{"compound": "transition state in the aqueous cleavage of the P-O bond of PO(OH)2-OPO(OH)2 (a cluster model of phosphosilicate glass) by water", "system": "3 further explicit waters, in pure water, direct path with no adduct; at this point: P-O forms, P-O breaks and 3 H transfers", "method": "B3LYP-D4/C-PCM", "interatomic distance r(P-O) for the bond to the departing group [Å]": 1.848, "magnitude of the imaginary frequency ν‡ [cm⁻¹]": 630, "P···O distance for the bond being formed [Å]": 1.782, "forming bond–leaving group bond angle [°]": 172}
{"compound": "cubic Cu", "space_group": "Fm3̄m", "system": "atomic chlorine adsorbed on the (100) surface, unreconstructed, with the step along [011], on the vicinal (9 -1 1) surface with terraces 11.4 Å wide, one Cl per 7.6 Å of step, with Cl at the step, bonded to 2 Cu of the step's edge", "method": "RPBE on rescaled PBEsol geometries", "remark": "not checked against measurements", "relative energy ΔE with respect to the most favorable terrace site [eV]": -0.28}
{"compound": "NH₂* + O* → NH* + OH* on Mo(111)", "method": "r²SCAN+rVV10//rev-vdW-DF2", "remark": "not checked against measurements", "reaction energy at infinite separation of the adsorbed species [eV]": 0.36}
{"compound": "low-density a-InGaZnO₄ (ρ = 5.24 g/cm³)", "system": "H atom (neighbours Zn at 1.68 Å (which has 2 O), In at 1.90 Å (4 O); nearest O at 2.78 and 2.80 Å) at an O vacancy holding one H (charge 0; as H on metal; the missing O was bonded to 1 In and 2 Zn; nearest metals Zn at 1.9 Å, In at 2.4 Å, Zn at 2.9 Å, Ga at 3.1 Å and Ga at 3.4 Å)", "method": "LAK on r²SCAN geometries", "remark": "not checked against measurements; a learned potential made the glass; the structure isn't a minimum in HSE06; this form is never the stable one in HSE06", "one-third of the trace of the ¹H hyperfine tensor [MHz]": 44.1, "¹H hyperfine interaction along the principal axis of weakest coupling [MHz]": 39.2, "¹H hyperfine coupling tensor principal component (intermediate in magnitude) [MHz]": 41.3, "principal value of A(¹H) with the largest magnitude [MHz]": 51.7}
{"compound": "bixbyite In₂O₃", "space_group": "Ia3̄", "system": "Cu interstitial, in the lowest form on its migration path", "method": "r²SCAN", "remark": "a rival form or path lies close; the supercell may bias an open shell's anisotropy; not checked against measurements", "lowest principal value of the force dipole tensor at defect charge q = +2, Fermi level at the top of the valence band (positive when it dilates the crystal) [eV]": 3.8, "middle principal elastic dipole moment at charge +2, Fermi level at VBM (sign convention: positive expands the crystal) [eV]": 9.7, "maximum principal elastic dipole, charge +2, EF − E_VBM = 0 (positive for expansion) [eV]": 13.3}
{"compound": "OH-terminated α-cristobalite SiO₂(101) with 4.9 OH nm⁻² as single silanols", "system": "reaction O-H* + AlMe2(OiPr) → O-AlMe2* + iPrOH (first ligand exchange), 1.63 nm² cell", "method": "transition-state theory on r²SCAN+rVV10", "remark": "this method missed its lab check on barriers; the products lie above the transition state", "log10 of the rate constant (s⁻¹) for reaction from the adsorbed state at 100 °C": 10.9, "log10 of the rate constant (s⁻¹) for reaction from the adsorbed state at 200 °C": 11.2, "log10 of the rate constant (s⁻¹) for reaction from the adsorbed state at 300 °C": 11.4, "log10 of the rate constant (s⁻¹) for reaction from the adsorbed state at 400 °C": 11.6}
{"compound": "quartz-type GeO₂", "system": "missing Ge atom, charge 0, atom: Ge with 4 O at 1.73 to 1.82 Å, 1.7 Å from the defect", "method": "r²SCAN ΔSCF", "remark": "such values missed their lab check", "change in germanium 2p binding energy from its perfect-crystal value [eV]": 0.23, "initial-state Ge 2p binding-energy shift with respect to the pristine crystal [eV]": 0.35, "screening contribution to the Ge 2p binding-energy shift with respect to the pristine crystal [eV]": -0.12}
{"compound": "rutile TiO2 with 2 Al for Ti and 1 O vacancy in 8 formula units", "system": "lowest arrangement found, (001) film at -1% biaxial strain, space group Cm, the ideal rutile cell's axes a ≤ b, single domain at 0 K and fixed strain", "method": "GGA-PBEsol", "remark": "the same calculation in r2SCAN+rVV10 missed its lab check; r2SCAN+rVV10 missed a lab check of how strain shifts anatase's soft mode; undoped rutile TiO2 comes out much too soft", "out-of-plane induced polarization at 1 MV/cm (softer sense) [μC cm⁻²]": 6.75, "out-of-plane Wst at 1 MV/cm (softer field polarity) [J/cm³]": 3.38}
{"compound": "otherwise H-covered AlN(0001)-2×2 with N adatoms", "system": "reaction NH2* + H* → NH3(g) (recombinative desorption) at an adatom and the nearest rest atom (N-H and Al-NH2), 1.00 nm² cell", "method": "HSE06-D3(BJ)//r²SCAN+rVV10", "remark": "its k-points omit Γ, so the gap may be too wide", "calculated thin-slab band gap including surface states before the reaction [eV]": 4.68, "top of the slab's occupied states referenced to vacuum before the step [eV]": -6.37, "slab LUMO energy relative to vacuum before the reaction step [eV]": -1.69, "calculated gap between the highest occupied and lowest unoccupied levels of the thin slab at the transition state (surface states included) [eV]": 3.54, "calculated E_gap (thin slab, incl. surface states, after reaction, any gas product removed) [eV]": 3.00, "E_HOMO − E_vac of the slab after the reaction step with any gaseous product removed [eV]": -5.48}
{"compound": "reaction MoBr4* + SiCl3* → MoBr3* + SiBrCl3* on Mo/Si-terminated tetragonal MoSi2(110)", "method": "optB88-vdW//rev-vdW-DF2", "remark": "this method puts whole depositions too far uphill", "reaction energy at infinite separation of the adsorbed species [eV]": 0.75}
{"compound": "FeSi-type RuSi", "space_group": "P213", "system": "interstitial O, with the pure elements as reservoirs", "method": "HSE", "remark": "an unsure finite-size correction; a lower state may be missing; not checked against measurements", "formation energy with the Fermi level at midgap [eV]": 1.07, "favored charge state for the Fermi level at the gap center [e]": 0.00, "charge-state 0 formation energy (EF at the VB maximum) [eV]": 1.07}
{"compound": "zincblende SiGe", "system": "Se incorporated on the Si sublattice, an ordered alloy, charge +2, atom: Ge with 3 Si at 2.40 Å and 1 Se at 2.59 Å, 2.6 Å from the defect", "method": "r²SCAN ΔSCF", "remark": "such values missed their lab check; one k-point can split like atoms by about 0.3 eV", "initial-state Ge 2p binding-energy shift with respect to the pristine crystal [eV]": 1.18}
{"compound": "Ru(0001) (clean surface)", "system": "C atom (in C6H6N; bonded to H and 2 C, and to Ru of the surface; C-C 1.43 to 1.44 Å, C-surface Ru 2.49 Å; one of 2 alike) of the adsorbed product of the step aniline → NHPh* + H* (aniline dissociates at a bond to H), coverage 0.99 per nm²", "method": "RPBE ΔSCF on r²SCAN+rVV10 geometries", "remark": "not checked against measurements; the product may have lower forms", "shift in carbon 1s binding energy, after addition of the substrate's work function before adsorption, from that of carbon bonded to H and 2 C in aniline vapour (1.39 and 1.40 Å from its non-hydrogen neighbours) [eV]": -0.40}
{"compound": "polar orthorhombic HfO₂ (space group Pca2₁)", "system": "(011) film at +2% biaxial strain, single domain, axis 1 the long one and 3 along the polarization as counted from fluorite", "method": "r²SCAN+rVV10", "remark": "not checked against measurements", "d33,f along the film normal [pm/V]": -2.53}
{"compound": "substitutional nitrogen impurity (N_O) in amorphous In-Ga-Zn-O of composition In:Ga:Zn = 1:4:1", "system": "at an O site originally bonded to Ga at 1.82 Å, Ga at 1.83 Å, Zn at 2.02 Å", "method": "r²SCAN", "remark": "a learned potential made the glass; not checked against measurements, and a related check on crystals missed; a single hole may be bound too weakly; one site in one model; includes a lasting rearrangement of the glass", "donor ionization energy (1+/0) [eV]": 1.23, "(1+/0) charge transition level above the VBM [eV]": 0.56}
{"compound": "the gas-phase dissociative electron attachment e⁻ + SnF2Cl → SnFCl + F⁻", "method": "r²SCAN-D4//ωB97X-D3(BJ)", "remark": "not checked against measurements", "thermochemical onset at 0 K [eV]": -0.35}
{"compound": "OSG (SiCOH) with one methyl group per Si atom (modeled as Si₂₂C₂₂O₃₃H₆₆)", "system": "reaction Si-CH3 + HF → Si-F + CH4 of one molecule with one Si-CH3 bond, lowest found in a search over such bonds", "method": "r²SCAN on r²SCAN+rVV10 geometries", "remark": "the same calculation in r2SCAN+rVV10 missed its lab check on reaction energies; the glass is a bond-switching model", "energy of reaction (referenced to the free gas and pristine glass, with the byproduct desorbed to the gas phase, negative when favorable) [eV]": -1.86}
{"compound": "amorphous In-Ga-Zn oxide (In:Ga:Zn = 3:1:2)", "system": "O atom (bonded to 2 In, 1 Ga and 1 Zn; to 1 In, 1 Ga and 2 Zn without the defect; 3.08 Å from the defect) at an O vacancy (charge +2; the missing O was bonded to 2 In and 1 Ga; nearest metals In at 2.2 Å, In at 2.5 Å, Ga at 3.0 Å, Ga at 3.1 Å and In at 3.3 Å)", "method": "r²SCAN", "remark": "not checked against measurements; a learned potential made the glass; includes a lasting rearrangement of the glass; without the cell's charged background, about 0.2 eV higher per unit of positive charge; with the core hole its sign may differ", "initial-state contribution to the O 1s binding energy shift from the average over O atoms in the defect-free film [eV]": -0.13, "initial-state contribution to the O 1s binding energy shift, referenced to the same atom with no defect present [eV]": -0.44}
{"compound": "single gas-phase pair of neutral K and Sb atoms", "system": "lowest electronic state found, relative to the separate atoms", "method": "scalar-relativistic PBE0", "remark": "not checked against measurements", "interatomic potential at 1.2 Å [eV]": 79.59, "interatomic potential at 1.3 Å [eV]": 54.65, "interatomic potential at 1.4 Å [eV]": 37.46, "interatomic potential at 1.5 Å [eV]": 25.74, "interatomic potential at 1.6 Å [eV]": 17.79, "interatomic potential at 1.8 Å [eV]": 8.701}
{"compound": "an isolated pair of neutral Al and In atoms", "system": "lowest electronic state found, relative to the separate atoms", "method": "scalar-relativistic CCSD(T)", "remark": "not checked against measurements", "interatomic potential at 0.2 Å [eV]": 11317.5, "interatomic potential at 0.25 Å [eV]": 6962.8, "interatomic potential at 0.3 Å [eV]": 4618.4, "interatomic potential at 0.35 Å [eV]": 3220.0, "interatomic potential at 0.4 Å [eV]": 2277.9, "interatomic potential at 0.45 Å [eV]": 1635.1}
{"compound": "non-crystalline SiBCN with 8 atom % H (represented by Si₂₈B₂₄N₅₄C₈H₁₀)", "system": "reaction B-C + H2 → B-H + H-C of one molecule with one B-C bond, mean over 3 typical bonds", "method": "rev-vdW-DF2 on r²SCAN+rVV10 geometries", "remark": "barely checked against measurements; the glass is a bond-switching model; this glass's gap and easiest reactions may be those of defects; probably about 0.2 eV too low, to judge by coupled cluster on molecules", "transition-state energy relative to the gas-phase molecule and pristine glass [eV]": 2.04, "Ea (from the molecule's lowest state next to the bond) [eV]": 2.00}
{"compound": "rock-salt GaN with 6.25% Zr substitution and 2.08% compensating cation vacancies (both per cation site)", "system": "stress-free, one quasi-random Ga44Zr3N48 cell", "method": "r²SCAN+rVV10", "remark": "this method missed its lab check", "relative energy with respect to the wurtzite phase [meV per formula unit]": 717.5}
{"compound": "gas-phase reaction YCp2(OEt) → YCp2 + OEt", "method": "a collision-limit estimate on ωB97M-V//PBE0-D3(BJ)", "remark": "not checked against measurements", "upper-bound log10 k(p→∞) at 200 °C, with k in s⁻¹": -33.6, "upper-bound log10 k(p→∞) at 300 °C, with k in s⁻¹": -24.3, "upper-bound log10 k(p→∞) at 400 °C, with k in s⁻¹": -17.7}
{"compound": "orthorhombic Rh₂B", "space_group": "Pnma", "system": "r2SCAN structure, axes b < a < c", "method": "GGA-PBEsol", "⟨vF⟩ [×10⁵ m/s]": 2.56}
{"compound": "amorphous GaZnO_x (Ga/Zn = 1/5)", "system": "Zn atom (with a share of the trapped electrons; neighbours O at 1.95 and 1.96 Å; H at 2.00 Å; nearest metal Zn at 2.46 Å; 1.44 Å from the defect) at an O vacancy holding one H (charge -1; as H on metal; the missing O was bonded to 4 Zn; nearest metals Zn at 1.4 Å, Zn at 1.6 Å, Zn at 1.8 Å, Zn at 2.2 Å and Zn at 3.6 Å)", "method": "HSE06 on r²SCAN geometries", "remark": "such values missed their lab check; a learned potential made the glass; metals trap two of the electrons, and in HSE06 such forms are almost never as stable as charge +1", "⁶⁷Zn quadrupole coupling C_Q (eQV_zz/h) [MHz]": 31.2, "EFG tensor asymmetry": 0.60}
{"compound": "cubic Ni₃Si", "space_group": "Pm3̄m", "system": "H interstitial migration, no tunneling", "method": "PBEsol + harmonic transition-state theory on rescaled r²SCAN geometries and vibrations", "remark": "not checked against measurements", "log10 of the diffusion coefficient in m²/s at 100 °C": -23.7, "log10 of the diffusion coefficient in m²/s at 400 °C": -15.4, "log10 of the diffusion coefficient in m²/s at 800 °C": -11.6, "diffusion activation energy Q (from the slope of the Arrhenius plot at 400 °C) [eV]": 1.38, "base-10 logarithm of the Arrhenius prefactor for diffusion in m²/s at 400 °C": -5.1}
{"compound": "a-Si₃N₄ surface bearing 4.3 NH₂ groups and 4.3 NH groups per nm²", "system": "bis(ethylcyclopentadienyl)ruthenium adsorbed on a full inhibitor layer of butyltrihydroxysilane (bound by Si(nBu)(OH)3 + NH2* → SiC4H11O3* + NH3; 3.4 per nm²), 1.16 nm² cell", "method": "transition-state theory on HSE06-D3(BJ)//r²SCAN+rVV10", "remark": "not checked against measurements; one patch of a glass that a learned potential made; the slab has a lower form; with estimated vibrations", "activation energy for molecular desorption from the Arrhenius equation at 250 °C [eV]": 0.81, "log10(k_des/s⁻¹) for molecular desorption at 150 °C": 8.6, "log10(k_des/s⁻¹) for molecular desorption at 250 °C": 10.4, "log10(k_des/s⁻¹) for molecular desorption at 350 °C": 11.7}
{"compound": "C", "space_group": "Fd-3m", "system": "B on C's site next to interstitial H, charge 0, C1 but nearly Cs symmetry, local vibrational mode: the 3rd highest of 3", "method": "r²SCAN", "¹¹B→¹⁰B isotope shift of the harmonic frequency for the defect's B atom [cm⁻¹]": 26.8}
{"compound": "gaseous GaMe(NMe2)2", "system": "name: bis(dimethylamido)(methyl)gallium", "method": "r²SCAN-D4//ωB97X-D3(BJ)", "remark": "not checked against measurements; the ion is at best metastable", "adiabatic electron affinity (EA_a) [eV]": 0.08, "negative-ion vertical detachment energy [eV]": 0.80}
{"compound": "single gas-phase pair of neutral Sb and Os atoms", "system": "lowest electronic state found, relative to the separate atoms", "method": "scalar-relativistic PBE0", "remark": "not checked against measurements; lacks spin-orbit coupling, which matters here", "interatomic potential at 1.1 Å [eV]": 195.6, "interatomic potential at 1.2 Å [eV]": 126.8, "interatomic potential at 1.3 Å [eV]": 82.58, "interatomic potential at 1.4 Å [eV]": 53.07, "interatomic potential at 1.5 Å [eV]": 33.95, "interatomic potential at 1.6 Å [eV]": 20.72}
{"compound": "the reaction CHNH2* → NH2* + CH* on Co/Si-terminated CoSi2(110)", "method": "rev-vdW-DF2", "remark": "this method missed its lab check", "ETS − EIS, with the adsorbed reactant as initial state [eV]": 1.22}
{"compound": "bare Cu(111) versus amorphous SiO2 with 4.1 OH per nm²", "system": "initial uptake of MoO2Br2 with no inhibitor, precursor at 10 Pa", "method": "transition-state theory on optB88-vdW//r²SCAN+rVV10 (no better than guessing on published processes)", "remark": "r2SCAN+rVV10 missed its lab check on sticking probabilities; first steps on ideal surfaces, not a film's selectivity; one patch of a glass that a learned potential made; the limits are for a further step that takes 1 s or no time; the slab has a lower form; this approach missed its lab check on selectivity", "lower limit of log10 r_uptake(Cu(111)) − log10 r_uptake(SiO₂) at 250 °C": -0.7, "lower limit of log10 r_uptake(Cu(111)) − log10 r_uptake(SiO₂) at 400 °C": -3.1, "lower limit of log10 r_uptake(Cu(111)) − log10 r_uptake(SiO₂) at 550 °C": -4.7, "upper limit of the common logarithm of the uptake rate on Cu(111) divided by that on SiO₂, 250 °C": 5.2, "upper limit of the common logarithm of the uptake rate on Cu(111) divided by that on SiO₂, 400 °C": 5.1, "upper limit of the common logarithm of the uptake rate on Cu(111) divided by that on SiO₂, 550 °C": 5.1}